DFT results

Calculations on a surface Ru atom (bonded to 6 Al and 4 Ru, and to Cl of the adsorbate; 0.1 Å above the adsorbate-free surface's top heavy atom; one of 2 alike) beside reacted AlMe2Cl (split into C2H6Al (on Ru) and Cl (on Al and Ru)) on clean (110) surface of RuAl (coverage 1.00 per nm²) with r²SCAN ΔSCF on r²SCAN+rVV10 geometries (remark: its lab check passed, but had no case like this; its calibration, in a metal, may not carry over; other products may be lower) yield a Ru 3d5/2 BE (vs. EF, one-point calibration to experiment) of 278.61 eV.
With B2GP-PLYP-D3(BJ)//ωB97X-D3(BJ), we obtain for the gas-phase ion-pair formation e⁻ + PtOCl → PtO⁺ + Cl⁻ + e⁻ (remark: not checked against measurements; a ground state's spin is unsure) a thermochemical threshold Eth(0 K) of 9.66 eV.
With r²SCAN with HSE06 band edges, we obtain for a substitutional Sn impurity at the Si site (Sn_Si) in beta-trisilicon tetranitride (with the pure elements as reservoirs) (remark: not converged with the cell's size; not checked against measurements) a defect formation energy at mid-gap of 4.46 eV and a stable charge state q at midgap EF of 0.00 e.
With RPBE//rev-vdW-DF2, we obtain for the reaction Ru(EtCp)(dmpd)* → Ru(cyclo[C(CH2CH2)CHCHCHCH])(dmpd)* + H* on Ru(10-11) (dmpd: 2,4-dimethylpentadienyl) an apparent activation energy relative to the gas-phase reactant of 2.04 eV.